Calculated properties

According to r²SCAN, Co<sub>2</sub>TeO<sub>6</sub> (P2<sub>1</sub>2<sub>1</sub>2, #18) has a net spin moment of 0.00 μ_B/atom.